First-principles data

amorphous-phase InGaZnO₄, In atom (bonded to 5 O; 3.44 Å from the defect) at interstitial H (charge -1; as H on metal; nearest metals Zn at 1.6 Å, Ga at 1.8 Å, Ga at 2.7 Å, In at 3.1 Å and Ga at 3.3 Å); DFT (r2SCAN) (remark: such values missed their lab check, which had only other elements; a learned potential made the glass; usually not the lowest form at this charge); QCC C_Q for In-115 178 MHz; quadrupolar asymmetry 0.68
isolated H⁰–C⁰ atom pair, lowest electronic state found, spin-unrestricted; scalar-relativistic CCSD(T) (remark: unlike r2SCAN's); difference between the numbers of majority- and minority-spin electrons at 0.5 Å 1; difference between the numbers of majority- and minority-spin electrons at 0.6 Å 1; difference between the numbers of majority- and minority-spin electrons at 0.7 Å 1; difference between the numbers of majority- and minority-spin electrons at 0.8 Å 1
a-InGaZnO (In:Ga:Zn = 2:1:1), O atom (bonded to 2 In and 1 Ga; to 2 In, 1 Ga and 1 Zn without the defect; 1.73 Å from the defect) at interstitial H (charge +1; as a hydroxyl; nearest metals Zn at 2.5 Å, Ga at 2.5 Å, In at 2.6 Å, Ga at 2.7 Å and In at 2.8 Å); DFT (r2SCAN) (remark: not checked against measurements; a learned potential made the glass; without the cell's charged background, about 0.2 eV higher per unit of positive charge; with the core hole its sign may differ); initial-state O 1s core-level binding energy shift relative to the O average in the defect-free film -0.07 eV; initial-state oxygen 1s core-electron binding energy minus that of the same atom without the defect -0.27 eV
Ge(100)-p(2×2) + 1.6 N/nm², adsorbed on the bare buckled-dimer surface, 1.28 nm² cell; r2SCAN+rVV10 (remark: a rebuilt layer, which a real surface needn't reach); mean Bader charge before modification of surface Ge bonded to 1 N of the added atoms 0.02 e; mean net atomic charge (Bader) after modification, surface Ge with 1 added N neighbours 0.57 e; average initial length of the Ge–Ge back bonds left unbroken by the modification, for surface Ge atoms that bond to 1 added N 2.512 angstrom; mean d(Ge–Ge) of intact back bonds, post-modification, surface Ge with 1 added N 2.504 angstrom
AlN(0001), with NH2 on three in four of the top Al atoms and NH3 on the rest, carrying the product of Ru(tmm)(CO)3 → Ru(tmm)(CO)2* + CO, H2 adsorbed, 1.00 nm² cell; r2SCAN+rVV10 (remark: not checked against measurements; the polar slab has an unscreened field; the precursor's own reaction is doubtful); molecular adsorption energy, E(surface + molecule) − E(surface) − E(molecule) -0.08 eV
a-GaZnO (Ga:Zn = 5:1), O atom (bonded to 2 Ga and 1 Zn; 2.06 Å from the defect) at an O vacancy holding two H (charge +2; as one H on metal and a hydroxyl; the missing O was bonded to 3 Ga; nearest metals Ga at 1.8 Å, Ga at 1.9 Å, Ga at 2.2 Å, Ga at 3.4 Å and Ga at 3.7 Å); DFT (r2SCAN) (remark: such values missed their lab check; a learned potential made the glass); C_Q (e²qQ/h) of ¹⁷O -3.75 MHz; quadrupolar asymmetry 0.86
Al₀.₇₅Sc₀.₂₅N:La (12.5 cat%), layered hexagonal structure with the layers fixed flat, stress-free, one quasi-random Al30Sc12La6N48 cell; DFT-LDA (remark: not checked against measurements); lattice parameter a 3.530 angstrom; unit-cell parameter c 4.302 angstrom
Al(100) + 0.8 F/nm² (adsorbed on the bare surface), 1.27 nm² cell; r2SCAN+rVV10 (remark: this method missed its lab check on level shifts); electronic work function 4.42 eV; ΔΦ relative to the unmodified surface 0.00 eV
tetragonal P42/nmc Hf₀.₇₅Zr₀.₂₅O₂ with Sr substituting 6.25% of the cation sites and charge-compensating vacancies on 3.12% of the O sites, stress-free, one quasi-random Hf23Zr7Sr2O62 cell; hybrid DFT (HSE06) (remark: not checked against measurements; the tetragonal cell is distorted, and is tetragonal only on average); shortest cell edge in the pseudocubic setting 5.116 angstrom; intermediate pseudocubic lattice parameter 5.122 angstrom; longest edge of the pseudocubic cell 5.168 angstrom
single copper adatom on a pseudomorphic iridium monolayer on copper (111); transition-state theory on RPBE (remark: not checked against measurements; probably depends on the cell's size; the added element's arrangement is assumed; the prefactor is assumed, and may be tenfold off); single-path hopping rate in the most favourable direction at 25 °C 8.6e+10 s⁻¹; single-path hopping rate in the most favourable direction at 100 °C 2.5e+11 s⁻¹
clean RuAl(110) slab, C atom (in CO; bonded to O, and to 2 Ru and Al of the surface) of reacted Mo(CO)6 (split into C5MoO5 (on Al and Ru) and CO (on Al and Ru)), coverage 1.00 per nm²; RPBE ΔSCF on r2SCAN+rVV10 geometries (remark: not checked against measurements; other products may be lower); C 1s core-level shift (work function of the adsorbate-free surface added) with respect to C bound to O and Mo in gaseous molybdenum hexacarbonyl -3.05 eV
interstitial O₂ molecule in amorphous In-Ga-Zn oxide (In:Ga:Zn = 2:1:3); DD-PBE0 (remark: a learned potential made the glass; not checked against measurements, and a related check on crystals missed); standard deviation of the defect transition level between charge states 0 and -2 across sites neighbouring voids 0.27 eV; standard deviation of the defect transition level between charge states 0 and -1 across sites neighbouring voids 0.33 eV; standard deviation of the defect transition level between charge states -1 and -2 across sites neighbouring voids 0.38 eV
gas-phase dissociation GeMe(OMe)3⁺ → GeMe(OMe)2 + OCH3⁺ (rearranged); ωB97M-V//ωB97X-D3(BJ) (remark: not checked against measurements); dissociation energy (T = 0 K) 1.87 eV
the second transition state in the aqueous cleavage of the Si-Si bond of SiH2F-SiH3 (a cluster model of silicon) by HF, 3 further explicit waters, etchant at 1 mol/L, associative path; at this point: Si-Si breaks and H transfer; ωB97M-V/SMD//B3LYP-D4; Wiberg index of the scissile Si–Si bond to the leaving group 0.35; intrinsic atomic orbital partial charge on the central silicon atom 1.37 e; IAO atomic charge on the departing Si atom -0.14 e
aqueous-phase F⁻-induced Si–O cleavage of the borosilicate glass model Si(OH)₃–OB(OH)₂, 3 further explicit waters, etchant at 1 mol/L, associative path; DLPNO-CCSD(T)/CBS//B3LYP-D4 plus ωB97M-V/SMD solvation (remark: this method missed its lab check; the change with temperature is unreliable); log10(k_Eyring/s⁻¹) per bond at 80 °C with 1 mol/L etchant 4.2
gaseous AlH(NMe3), name: hydrido(trimethylamine)aluminium; ωB97M-V without VV10//ωB97X-D3(BJ); magnitude of the dipole moment 4.85 D
thermal atomic layer deposition of CoAl on the Al/Co-terminated CoAl(110) surface using cobalt acetylacetonate (Co(acac)3) followed by AlCl₃ and then H₂, doses: 10 Pa for 2 s then 100 Pa for 10 s then 100 Pa for 10 s, with 5 s purges, acac: acetylacetonate; a mean-field microkinetic model on rev-vdW-DF2 (worse than guessing on published processes) (remark: this model missed its lab check; the model has no sink for the precursor's carbon, so any that stays limits growth; no growth of CoAl, with solid Al2O3 favoured; that may be false, as this functional puts deposition too far uphill; not yet steady); net Al atom uptake per ALD cycle at 300 °C 0.00 atoms/nm²; net Co atom uptake per ALD cycle at 300 °C 0.010 atoms/nm²
Mg-Zr co-doped wurtzite AlN with 16.7% Mg and 16.7% Zr on the cation sites, (0001) film at -3% biaxial strain, one quasi-random Al32Mg8Zr8N48 cell; HSE06 on r2SCAN+rVV10 geometries (remark: this method missed its lab check); calculated Eg (counting any defect levels) 3.17 eV
interstitial-type H defect near the boundary of non-crystalline Al₂O₃ on non-crystalline InGa₃Zn₂O₈, 5.5 Å into the amorphous InGa3Zn2O8 from interface 2, bonded to 1 O at charge +1, bonded to 2 Ga at charge -1, Fermi level at the VBM of amorphous InGa3Zn2O8, against H2 molecules; hybrid DFT (HSE06) (remark: one site in one model; not checked against measurements); formation energy of the defect with charge q = +1 -3.38 eV; formation energy of the defect with charge q = 0 2.31 eV; formation energy of the defect with charge q = -1 3.86 eV
vapor-phase ligand metathesis of IrF₆ with Zn(C₂H₅)₂ giving Ir(C₂H₅)F₅ and Zn(C₂H₅)F; PBE0-D3(BJ) on a saddle from the learned potential OrbMol-v2 (remark: not checked against measurements; DFT didn't confirm this saddle; strong spin-orbit coupling is left out); transition-state electronic energy relative to the separated reactants (quartet path, step 1 of 2) -145.9 kJ/mol
gaseous WSF, name: fluorosulfidotungsten; ωB97M-V//ωB97X-D3(BJ) (remark: the doublet is spin-contaminated, so the true gap may differ much); electronic energy of the doublet relative to the quartet 0.41 eV
4H-SiC (space group P6₃mc), silicon-site osmium, on the quasi-cubic site of Si, net spin 1 μB at charge +1 and 0 μB at charge 0, in a metastable form at charge 0; DFT (r2SCAN) (remark: from an extrapolated curve; such barriers missed their lab check, and real ones can be far lower); hole capture barrier Eb (classical, CCD, initial charge state q = 0) 0.40 eV
a-InGaO (In:Ga = 1:5), O atom (neighbours Ga at 1.87 Å (which has 4 O), Ga at 2.01 Å (5 O), Ga at 2.09 Å (5 O), In at 2.34 Å (6 O); 2.43 Å from the defect) at interstitial H (charge -1; as H on metal; nearest metals Ga at 1.7 Å, In at 2.3 Å, Ga at 2.5 Å, In at 2.8 Å and In at 3.1 Å); HSE06 on r2SCAN geometries (remark: such values missed their lab check; a learned potential made the glass; usually not the lowest form at this charge); C_Q (e²qQ/h) of ¹⁷O -2.38 MHz; quadrupolar asymmetry 0.14
Ru(0001), with a quarter layer of O in hcp hollows (2×2), C atom (in C10H9Ru; bonded to H, 2 C and Ru; one of 8 alike) of the adsorbed product of the step RuCp2 → C10H9Ru* + H* (RuCp2 dissociates at a C-H bond of a ring), coverage 0.99 per nm²; r2SCAN ΔSCF on r2SCAN+rVV10 geometries (remark: not checked against measurements; the product may have lower forms; the hole is probably overscreened in this small cell; a charge-transfer final state, so the main line may lie higher); C 1s core-level shift relative to C bonded to H, 2 C and Ru in gas-phase RuCp2 (adsorbate-free surface's work function added) -0.13 eV; final-state (screening) part of the C 1s shift (relative to C bonded to H, 2 C and Ru in gaseous RuCp2, after adding the adsorbate-free surface's work function) -1.57 eV
Σ55 (756)[11-2] symmetric tilt grain boundary in fcc Rh; LAK + Landauer transport (remark: the same calculation in r2SCAN missed its lab check); specific resistance 0.289 fΩ m²; mean electron reflectivity 39.4 %; ballistic Landauer conductance per unit area 1.362 ×10¹⁵ S/m²
the gas-phase dissociative ionization e⁻ + ZrCl4(py) → ZrCl3(py)⁺ + Cl + 2 e⁻, py: pyridine; r2SCAN-D4//ωB97X-D3(BJ) (remark: not checked against measurements); 0 K thermochemical limit for the reaction 10.34 eV
Ag (space group Fm3̄m), (001) top surface, current in that plane and perpendicular to [110], single crystal with fully diffuse surfaces; r2SCAN + a Boltzmann size-effect model (remark: not checked against measurements); 295 K resistivity of a square nanowire, 5 nm × 5 nm cross-section 13.8 uOhm cm; 295 K resistivity of a square nanowire, 10 nm × 10 nm cross-section 8.17 uOhm cm; 295 K resistivity of a square nanowire, 20 nm × 20 nm cross-section 5.17 uOhm cm
zincblende GaAs (space group F4̄3m), gallium-site platinum, charge -1, no free-carrier scattering; r2SCAN + T-matrix and Boltzmann transport (remark: this method missed its lab check on dopants that give free carriers; the defect's scattering is probably a little low; rough, as its electronic state depends on the k-points; sensitive to a small gap between the defect's levels); number density of defects degrading the 300 K lattice thermal conductivity by 10% 3.5e+18 cm^-3; number density of defects degrading the 300 K lattice thermal conductivity by 50% 6.6e+19 cm^-3
wurtzite GaN, nitrogen-site oxygen complexed with a gallium vacancy defect, charge -1, spin 1/2, about C1 symmetry, nucleus: Ga with 4 N at 1.92 to 1.95 Å, 1.93 Å from the atom with the most spin; r2SCAN on HSE06 geometries (remark: the isotropic part lacks core polarization; in a test radical the isotropic part was over 25% off the all-electron value); ⁶⁹Ga isotropic hyperfine coupling -97.2 MHz; dipolar hyperfine coupling T(⁶⁹Ga) (A∥ = A_iso + 2T) 3.21 MHz
bare Mo(110), inhibitor layer of butanethiol (bound by BuSH → C4H9S* + ½ H2), 1.54 nm² cell, 0.7 molecules per nm²; r2SCAN+rVV10; vdW surface coverage fraction 0.20; diameter of the largest pinhole in the layer 8.9 angstrom; mean z_top of the molecules above the surface 5.0 angstrom
monoclinic ZrO₂, oxygen-site chlorine complexed with hydrogen in an interstitial position, charge 0, at a 3-fold site of O, C1 symmetry, local vibrational mode: the 3rd highest of 3; PBEsol at r2SCAN's lattice; harmonic vibrational frequency (72-site supercell, single k-point) 849 1/cm
NBr + H⁺ + 2e⁻ channel in the electron ionization of gas-phase NHBr; B2GP-PLYP-D3(BJ)//ωB97X-D3(BJ) (remark: not checked against measurements); 0 K thermochemical limit for the reaction 16.92 eV